Calculated properties

When monoclinic AlGaInN<sub>3</sub> (space group No. 9) (ε_[010] = +1.6%, uniaxial) is calculated with DFT (PBEsol), the theoretical smallest direct gap is 1.435 eV. When Ca3GeS (space group Pm-3m) is calculated with DFT (r2SCAN), the theoretical smallest direct gap is 0.299 eV.